Relaxed structures from a DFT study of Nb on Pt's site at the top of the slip by 1/6[11-2] on (111) in Pt (Fm-3m)

They can include metastable forms and reference structures, such as a clean host or a free molecule. Learned potentials proposed many of the starting structures, and made any amorphous part.

A guest at one site (NbPt119), relaxed in r2SCAN with the slip held:
120
Lattice="8.3613 -4.8274 0 0 9.6548 0 -0.1672 1.5126 22.8473" pbc="T T T"
Pt 5.574 -1.609 1.087
Pt 1.396 0.805 1.099
Pt 4.179 0.805 1.1
Pt 6.967 0.805 1.089
Pt 0.004 3.216 1.092
Pt 2.787 3.216 1.104
Pt 5.569 3.216 1.093
Pt 1.394 5.632 1.089
Pt 4.18 5.631 1.089
Pt 6.968 5.632 1.087
Pt 0.001 8.047 1.086
Pt 2.787 8.05 1.087
Pt 4.183 -0.801 3.374
Pt 6.978 -0.81 3.352
Pt 0.004 1.605 3.373
Pt 2.788 1.608 3.397
Pt 5.571 1.605 3.376
Pt 1.399 4.023 3.377
Pt 4.175 4.022 3.378
Pt 6.956 4.018 3.351
Pt 0 6.438 3.358
Pt 2.787 6.448 3.351
Pt 5.574 6.436 3.358
Pt 1.392 8.855 3.371
Pt 6.964 -2.408 5.63
Pt 5.574 0.001 5.639
Pt 6.971 2.419 5.633
Pt -0.006 4.831 5.633
Pt 2.787 4.824 5.642
Pt 5.579 4.828 5.634
Pt 1.396 7.235 5.63
Pt 4.18 7.234 5.632
Pt 0 9.656 5.633
Pt 2.788 -0.001 5.673
Pt 1.393 2.414 5.675
Pt 4.18 2.413 5.68
Pt 5.555 -1.602 7.905
Pt 6.95 0.822 7.908
Pt -0.025 3.235 7.908
Pt 5.598 3.233 7.915
Pt 1.389 5.611 7.906
Pt 4.187 5.608 7.909
Pt 6.982 5.647 7.902
Pt 2.789 8.014 7.906
Pt 0.019 8.051 7.901
Pt 1.413 0.815 7.968
Pt 4.159 0.818 7.978
Pt 2.789 3.193 7.979
Pt 4.169 -0.784 10.211
Pt 6.964 -0.794 10.203
Pt 0.019 1.621 10.204
Pt 5.546 1.618 10.225
Pt 1.404 4.003 10.216
Pt 4.173 3.991 10.228
Pt 6.979 4.028 10.197
Pt 0.006 6.435 10.191
Pt 2.795 6.428 10.202
Pt 5.574 6.442 10.191
Pt 1.415 8.862 10.202
Nb 2.762 1.596 10.251
Pt 5.396 -1.716 12.54
Pt 8.181 -1.71 12.547
Pt 1.237 0.713 12.505
Pt 4.03 0.71 12.506
Pt 6.805 0.701 12.548
Pt 2.631 3.136 12.508
Pt 8.193 3.118 12.532
Pt 1.211 5.531 12.542
Pt 4.01 5.544 12.549
Pt 6.798 5.536 12.533
Pt 2.61 7.94 12.545
Pt 5.421 3.131 12.56
Pt 8.2 -3.313 14.836
Pt 4.011 -0.904 14.843
Pt 6.798 -0.903 14.847
Pt 2.623 1.514 14.828
Pt 5.404 1.513 14.846
Pt 8.192 1.516 14.849
Pt 1.223 3.925 14.846
Pt 4.012 3.924 14.848
Pt 6.804 3.928 14.845
Pt 2.617 6.339 14.848
Pt 5.409 6.337 14.849
Pt 1.229 8.758 14.835
Pt 6.799 -2.509 17.117
Pt 2.621 -0.098 17.106
Pt 5.403 -0.097 17.111
Pt 8.187 -0.092 17.124
Pt 1.225 2.32 17.11
Pt 4.013 2.317 17.113
Pt 6.803 2.321 17.121
Pt 2.618 4.728 17.116
Pt 5.412 4.731 17.123
Pt 8.2 4.733 17.105
Pt 1.227 7.142 17.117
Pt 4.014 7.136 17.122
Pt 5.406 -1.705 19.387
Pt 8.195 -1.705 19.389
Pt 1.229 0.709 19.381
Pt 4.011 0.709 19.383
Pt 6.797 0.709 19.389
Pt 2.619 3.121 19.391
Pt 5.406 3.122 19.391
Pt 8.196 3.124 19.385
Pt 1.227 5.534 19.393
Pt 4.013 5.532 19.394
Pt 6.805 5.536 19.387
Pt 2.62 7.948 19.385
Pt 8.195 -3.315 21.66
Pt 4.014 -0.901 21.658
Pt 6.801 -0.901 21.661
Pt 2.62 1.512 21.666
Pt 5.407 1.512 21.662
Pt 8.194 1.514 21.662
Pt 1.226 3.927 21.67
Pt 4.013 3.926 21.67
Pt 6.8 3.926 21.661
Pt 2.62 6.34 21.666
Pt 5.407 6.34 21.663
Pt 1.226 8.754 21.656

A guest at one site (NbPt119), relaxed in r2SCAN with the slip held:
120
Lattice="8.3613 -4.8274 0 0 9.6548 0 -0.1672 1.5126 22.8473" pbc="T T T"
Pt 5.584 -1.614 1.076
Pt 1.394 0.803 1.117
Pt 4.178 0.801 1.096
Pt 6.968 0.805 1.084
Pt 0.005 3.218 1.098
Pt 2.783 3.217 1.098
Pt 5.564 3.213 1.076
Pt 1.394 5.643 1.075
Pt 4.18 5.633 1.085
Pt 6.97 5.629 1.098
Pt -0.003 8.05 1.096
Pt 2.789 8.05 1.096
Pt 4.184 -0.806 3.363
Pt 6.961 -0.802 3.361
Pt -0.001 1.61 3.397
Pt 2.789 1.609 3.397
Pt 5.579 1.613 3.361
Pt 1.393 4.026 3.365
Pt 4.186 4.026 3.361
Pt 6.965 4.022 3.363
Pt 0 6.431 3.359
Pt 2.786 6.43 3.36
Pt 5.57 6.44 3.361
Pt 1.394 8.848 3.396
Pt 6.94 -2.397 5.638
Pt 5.553 0.017 5.641
Pt 4.208 2.43 5.637
Pt 6.993 2.423 5.64
Pt -0.007 4.803 5.64
Pt 2.793 4.801 5.642
Pt 5.595 4.844 5.641
Pt 1.394 7.209 5.636
Pt 4.156 7.247 5.64
Pt 2.765 0.012 5.687
Pt 1.392 2.389 5.689
Pt 0.023 9.67 5.688
Pt 5.564 -1.603 7.903
Pt 4.146 0.809 7.915
Pt 6.967 0.804 7.892
Pt 0.011 3.188 7.917
Pt 2.773 3.188 7.917
Pt 5.583 3.223 7.901
Pt 1.394 5.621 7.901
Pt 4.181 5.632 7.893
Pt 7.002 5.638 7.915
Pt 0.021 8.072 7.914
Pt 2.766 8.07 7.915
Nb 1.398 0.806 7.967
Pt 4.196 -0.812 10.219
Pt 6.98 -0.811 10.198
Pt -0.003 1.599 10.196
Pt 2.804 1.62 10.196
Pt 5.58 1.598 10.191
Pt 1.395 4.041 10.22
Pt 4.174 4.033 10.193
Pt 6.946 4.009 10.218
Pt -0.007 6.437 10.195
Pt 2.787 6.45 10.197
Pt 5.572 6.43 10.194
Pt 1.382 8.854 10.194
Pt 5.412 -1.706 12.547
Pt 1.222 0.706 12.543
Pt 4.01 0.703 12.547
Pt 6.799 0.712 12.539
Pt 5.402 3.118 12.535
Pt 8.195 3.12 12.547
Pt 1.229 5.541 12.549
Pt 4.015 5.531 12.54
Pt 6.799 5.537 12.548
Pt 8.194 -1.692 12.557
Pt 2.613 3.121 12.552
Pt 2.633 7.943 12.552
Pt 8.195 -3.314 14.846
Pt 6.8 -0.899 14.85
Pt 2.617 1.511 14.846
Pt 5.404 1.513 14.84
Pt 8.194 1.513 14.845
Pt 4.013 3.924 14.844
Pt 6.799 3.926 14.843
Pt 2.622 6.338 14.848
Pt 5.41 6.341 14.844
Pt 1.227 8.752 14.843
Pt 4.015 -0.901 14.852
Pt 1.227 3.928 14.858
Pt 6.802 -2.51 17.118
Pt 2.618 -0.096 17.114
Pt 5.407 -0.097 17.114
Pt 8.194 -0.094 17.12
Pt 1.226 2.318 17.122
Pt 4.011 2.317 17.115
Pt 6.798 2.316 17.109
Pt 2.621 4.732 17.119
Pt 5.408 4.729 17.111
Pt 8.194 4.731 17.112
Pt 1.226 7.145 17.114
Pt 4.016 7.143 17.114
Pt 5.407 -1.706 19.386
Pt 8.193 -1.706 19.395
Pt 1.226 0.708 19.39
Pt 4.013 0.708 19.385
Pt 6.8 0.709 19.384
Pt 2.62 3.122 19.393
Pt 5.408 3.122 19.383
Pt 8.194 3.121 19.381
Pt 1.227 5.535 19.389
Pt 4.015 5.536 19.384
Pt 6.801 5.535 19.386
Pt 2.619 7.949 19.383
Pt 8.195 -3.314 21.67
Pt 4.012 -0.901 21.657
Pt 6.803 -0.902 21.662
Pt 2.619 1.513 21.669
Pt 5.407 1.513 21.657
Pt 8.194 1.512 21.658
Pt 1.227 3.924 21.671
Pt 4.011 3.925 21.661
Pt 6.802 3.927 21.656
Pt 2.62 6.339 21.659
Pt 5.407 6.341 21.659
Pt 1.226 8.757 21.659

A guest at one site (NbPt119), relaxed in r2SCAN with the slip held:
120
Lattice="8.3613 -4.8274 0 0 9.6548 0 -0.1672 1.5126 22.8473" pbc="T T T"
Pt 5.57 -1.607 1.087
Pt 1.393 0.801 1.111
Pt 4.188 0.801 1.084
Pt 6.964 0.807 1.087
Pt -0.001 3.219 1.113
Pt 2.789 3.219 1.113
Pt 5.578 3.221 1.087
Pt 1.394 5.64 1.086
Pt 4.184 5.635 1.087
Pt 6.96 5.628 1.085
Pt -0.001 8.041 1.086
Pt 2.787 8.041 1.086
Pt 4.162 -0.799 3.372
Pt 6.944 -0.79 3.363
Pt 0.018 1.619 3.4
Pt 2.769 1.619 3.4
Pt 5.559 1.623 3.372
Pt 1.394 4.002 3.402
Pt 4.205 4.037 3.364
Pt 6.987 4.028 3.373
Pt -0.006 6.417 3.373
Pt 2.793 6.418 3.373
Pt 5.589 6.451 3.373
Pt 1.393 8.821 3.363
Pt 7.001 -2.413 5.641
Pt 2.77 0.028 5.64
Pt 5.574 0 5.64
Pt 4.148 2.414 5.641
Pt 6.967 2.414 5.641
Pt 0.016 4.799 5.642
Pt 2.771 4.8 5.643
Pt 5.574 4.828 5.642
Pt 1.393 7.24 5.641
Pt 4.181 7.242 5.642
Pt 0.016 9.682 5.641
Nb 1.394 2.414 5.651
Pt 5.588 -1.622 7.906
Pt 1.396 0.823 7.88
Pt 4.205 0.79 7.914
Pt 6.985 0.8 7.906
Pt 0.018 3.211 7.884
Pt 2.769 3.208 7.885
Pt 5.559 3.205 7.906
Pt 4.161 5.627 7.908
Pt 6.944 5.618 7.914
Pt 1.393 5.66 7.917
Pt -0.005 8.063 7.906
Pt 2.792 8.063 7.906
Pt 4.167 -0.808 10.215
Pt 6.943 -0.797 10.219
Pt 0.002 1.611 10.188
Pt 2.79 1.612 10.189
Pt 5.571 1.613 10.217
Pt 1.397 4.025 10.193
Pt 4.211 4.04 10.219
Pt 6.979 4.021 10.214
Pt -0.007 6.426 10.218
Pt 2.789 6.431 10.218
Pt 5.579 6.446 10.215
Pt 1.387 8.827 10.218
Pt 8.193 -1.706 12.537
Pt 1.228 0.707 12.535
Pt 4.011 0.712 12.542
Pt 2.618 3.119 12.536
Pt 1.226 5.53 12.549
Pt 6.804 5.538 12.544
Pt 5.404 -1.703 12.555
Pt 6.799 0.713 12.561
Pt 5.407 3.125 12.556
Pt 8.195 3.12 12.556
Pt 4.013 5.534 12.559
Pt 2.624 7.945 12.559
Pt 8.195 -3.315 14.841
Pt 4.018 -0.9 14.848
Pt 6.807 -0.904 14.849
Pt 2.619 1.512 14.841
Pt 5.407 1.51 14.849
Pt 1.226 3.926 14.847
Pt 4.007 3.924 14.849
Pt 6.797 3.927 14.847
Pt 5.407 6.338 14.849
Pt 1.226 8.758 14.846
Pt 8.196 1.515 14.854
Pt 2.618 6.342 14.853
Pt 6.802 -2.511 17.114
Pt 2.62 -0.096 17.11
Pt 5.408 -0.098 17.114
Pt 8.194 -0.096 17.121
Pt 1.226 2.318 17.114
Pt 4.012 2.316 17.113
Pt 6.8 2.317 17.115
Pt 2.62 4.732 17.12
Pt 5.406 4.73 17.114
Pt 8.194 4.731 17.11
Pt 1.226 7.146 17.117
Pt 4.014 7.144 17.116
Pt 5.408 -1.705 19.384
Pt 8.195 -1.705 19.392
Pt 1.226 0.713 19.382
Pt 4.012 0.708 19.381
Pt 6.802 0.706 19.386
Pt 2.619 3.122 19.391
Pt 5.406 3.122 19.383
Pt 8.194 3.121 19.383
Pt 1.226 5.534 19.393
Pt 4.012 5.534 19.387
Pt 6.802 5.535 19.382
Pt 2.62 7.949 19.383
Pt 5.418 1.506 21.646
Pt 5.397 6.334 21.647
Pt 1.226 8.766 21.645
Pt 8.191 -3.311 21.665
Pt 4.013 -0.901 21.656
Pt 6.803 -0.905 21.666
Pt 2.623 1.516 21.664
Pt 8.199 1.513 21.667
Pt 1.226 3.925 21.681
Pt 4.011 3.923 21.666
Pt 6.801 3.927 21.656
Pt 2.615 6.34 21.667

A guest at one site (NbPt119), relaxed in r2SCAN with the slip held:
120
Lattice="8.3613 -4.8274 0 0 9.6548 0 -0.1672 1.5126 22.8473" pbc="T T T"
Pt 5.556 -1.604 1.096
Pt 8.337 -1.595 1.087
Pt 1.411 0.815 1.123
Pt 4.164 0.815 1.123
Pt 6.954 0.818 1.096
Pt 2.787 3.2 1.125
Pt 5.599 3.233 1.087
Pt 1.388 5.613 1.097
Pt 4.186 5.613 1.097
Pt 6.982 5.645 1.097
Pt 2.787 8.016 1.087
Pt 0.018 8.05 1.096
Pt 4.166 -0.778 3.367
Pt 6.969 -0.805 3.369
Pt 0.033 1.609 3.368
Nb 2.787 1.608 3.364
Pt 5.542 1.609 3.367
Pt 1.41 3.997 3.37
Pt 4.164 3.997 3.369
Pt 6.966 4.023 3.369
Pt -0.001 6.437 3.37
Pt 2.787 6.438 3.371
Pt 5.576 6.437 3.37
Pt 1.409 8.877 3.367
Pt 6.985 -2.428 5.639
Pt 2.787 0.02 5.606
Pt 5.6 -0.014 5.646
Pt 1.413 2.402 5.607
Pt 4.161 2.403 5.607
Pt 6.951 2.399 5.638
Pt 0.021 4.822 5.639
Pt 5.553 4.822 5.64
Pt 2.787 4.857 5.649
Pt 1.388 7.261 5.639
Pt 4.187 7.262 5.639
Pt -0.026 9.64 5.647
Pt 5.581 -1.612 7.916
Pt 1.391 0.803 7.889
Pt 4.184 0.803 7.889
Pt 6.973 0.801 7.917
Pt -0.002 3.221 7.919
Pt 2.787 3.222 7.891
Pt 5.576 3.22 7.918
Pt 1.394 5.639 7.918
Pt 4.18 5.639 7.918
Pt 6.962 5.628 7.917
Pt -0.007 8.043 7.916
Pt 2.788 8.04 7.917
Pt 4.171 -0.808 10.206
Pt 6.948 -0.794 10.229
Pt 0.003 1.617 10.207
Pt 2.787 1.61 10.189
Pt 5.573 1.619 10.207
Pt 1.386 4.017 10.21
Pt 4.189 4.018 10.21
Pt 6.987 4.033 10.227
Pt 0 6.436 10.216
Pt 2.787 6.415 10.23
Pt 5.574 6.436 10.215
Pt 1.402 8.847 10.205
Pt 5.407 -1.704 12.548
Pt 1.227 0.708 12.54
Pt 4.014 0.709 12.539
Pt 2.621 3.12 12.545
Pt 2.62 7.949 12.55
Pt 8.196 -1.707 12.552
Pt 6.8 0.71 12.552
Pt 5.406 3.122 12.551
Pt 8.194 3.122 12.55
Pt 1.226 5.534 12.554
Pt 4.013 5.533 12.556
Pt 6.799 5.538 12.552
Pt 8.196 -3.316 14.847
Pt 4.014 -0.9 14.843
Pt 6.803 -0.902 14.846
Pt 2.62 1.512 14.846
Pt 5.405 1.511 14.846
Pt 8.194 1.514 14.847
Pt 6.798 3.926 14.847
Pt 5.407 6.34 14.847
Pt 1.226 8.755 14.843
Pt 1.227 3.926 14.852
Pt 4.012 3.926 14.852
Pt 2.619 6.342 14.85
Pt 6.801 -2.51 17.111
Pt 2.62 -0.091 17.11
Pt 5.406 -0.097 17.11
Pt 8.197 -0.098 17.114
Pt 1.227 2.318 17.12
Pt 4.013 2.318 17.119
Pt 6.8 2.317 17.111
Pt 2.62 4.729 17.12
Pt 5.404 4.729 17.114
Pt 8.195 4.73 17.11
Pt 1.226 7.145 17.111
Pt 4.014 7.144 17.111
Pt 5.406 -1.706 19.381
Pt 8.196 -1.709 19.391
Pt 1.224 0.712 19.389
Pt 4.016 0.712 19.389
Pt 6.81 0.702 19.37
Pt 2.62 3.122 19.405
Pt 5.405 3.118 19.39
Pt 8.194 3.122 19.381
Pt 1.23 5.536 19.391
Pt 4.009 5.535 19.391
Pt 6.791 5.529 19.371
Pt 2.62 7.961 19.37
Pt 8.188 -3.318 21.655
Pt 4.014 -0.906 21.656
Pt 6.797 -0.898 21.657
Pt 2.62 1.509 21.682
Pt 5.414 1.509 21.655
Pt 8.19 1.516 21.657
Pt 1.225 3.927 21.683
Pt 4.015 3.927 21.683
Pt 6.804 3.929 21.657
Pt 2.62 6.347 21.656
Pt 5.411 6.344 21.657
Pt 1.226 8.749 21.656

A guest at one site (NbPt119), relaxed in r2SCAN with the slip held:
120
Lattice="8.3613 -4.8274 0 0 9.6548 0 -0.1672 1.5126 22.8473" pbc="T T T"
Pt 5.575 -1.61 1.093
Nb 1.394 0.807 1.091
Pt 4.148 0.804 1.092
Pt 6.967 0.804 1.093
Pt 0.016 3.191 1.095
Pt 2.771 3.192 1.094
Pt 5.574 3.218 1.093
Pt 1.394 5.632 1.094
Pt 4.181 5.632 1.094
Pt 7 5.631 1.093
Pt 0.016 8.072 1.091
Pt 2.771 8.073 1.091
Pt 0.018 1.598 3.336
Pt 2.769 1.598 3.335
Pt 1.393 8.869 3.335
Pt 4.205 -0.819 3.374
Pt 6.987 -0.809 3.366
Pt 5.559 1.596 3.365
Pt 4.161 4.018 3.365
Pt 6.943 4.008 3.374
Pt 1.394 4.052 3.375
Pt 5.59 6.423 3.365
Pt -0.006 6.456 3.365
Pt 2.793 6.456 3.366
Pt 6.964 -2.41 5.649
Pt 2.788 -0.001 5.621
Pt 5.578 -0.002 5.647
Pt 1.393 2.416 5.623
Pt 4.185 2.417 5.648
Pt 6.962 2.411 5.647
Pt 0 4.833 5.648
Pt 2.787 4.833 5.648
Pt 5.57 4.825 5.647
Pt 1.394 7.234 5.648
Pt 4.187 7.239 5.648
Pt -0.002 9.653 5.622
Pt 5.563 -1.603 7.927
Pt 1.394 0.805 7.895
Pt 4.178 0.809 7.907
Pt 6.967 0.804 7.916
Pt -0.003 3.215 7.91
Pt 2.79 3.215 7.909
Pt 5.585 3.225 7.926
Pt 1.393 5.62 7.927
Pt 4.181 5.632 7.916
Pt 6.971 5.636 7.908
Pt 0.005 8.045 7.906
Pt 2.782 8.045 7.906
Pt 4.177 -0.802 10.21
Pt 6.966 -0.806 10.215
Pt 0 1.609 10.209
Pt 2.788 1.611 10.208
Pt 5.576 1.609 10.212
Pt 1.395 4.02 10.216
Pt 4.182 4.023 10.215
Pt 6.971 4.023 10.211
Pt 0.001 6.435 10.213
Pt 2.785 6.435 10.212
Pt 5.573 6.437 10.213
Pt 1.393 8.853 10.205
Pt 5.409 -1.706 12.547
Pt 1.226 0.706 12.549
Pt 4.014 0.707 12.544
Pt 6.802 0.709 12.548
Pt 5.406 3.122 12.547
Pt 8.194 3.123 12.544
Pt 4.013 5.536 12.548
Pt 6.799 5.535 12.546
Pt 2.621 7.95 12.542
Pt 8.195 -1.706 12.552
Pt 2.619 3.121 12.551
Pt 1.227 5.536 12.551
Pt 4.013 -0.901 14.842
Pt 6.805 -0.903 14.845
Pt 5.405 1.513 14.842
Pt 8.193 1.513 14.843
Pt 4.008 3.924 14.844
Pt 6.801 3.926 14.842
Pt 2.621 6.341 14.843
Pt 5.409 6.34 14.843
Pt 1.227 8.758 14.843
Pt 8.196 -3.315 14.851
Pt 2.618 1.512 14.851
Pt 1.226 3.925 14.853
Pt 6.802 -2.514 17.118
Pt 2.622 -0.092 17.117
Pt 5.417 -0.104 17.098
Pt 8.198 -0.096 17.118
Pt 1.226 2.318 17.132
Pt 4.012 2.313 17.117
Pt 6.8 2.317 17.108
Pt 2.616 4.731 17.118
Pt 5.397 4.724 17.098
Pt 8.191 4.735 17.118
Pt 4.013 7.144 17.109
Pt 1.226 7.157 17.097
Pt 5.403 -1.704 19.382
Pt 8.192 -1.704 19.407
Pt 1.226 0.706 19.406
Pt 4.02 0.705 19.379
Pt 6.796 0.711 19.381
Pt 2.622 3.123 19.407
Pt 5.411 3.124 19.381
Pt 8.194 3.117 19.381
Pt 1.226 5.542 19.38
Pt 4.018 5.538 19.381
Pt 6.794 5.532 19.38
Pt 2.62 7.944 19.381
Pt 3.996 -0.896 21.667
Pt 6.777 -0.886 21.658
Pt -0.15 1.522 21.695
Pt 2.603 1.522 21.695
Pt 5.393 1.527 21.667
Pt 8.189 1.494 21.667
Pt 1.226 3.906 21.696
Pt 4.037 3.941 21.658
Pt 6.818 3.932 21.667
Pt 2.625 6.322 21.667
Pt 5.421 6.354 21.667
Pt 1.226 8.724 21.657
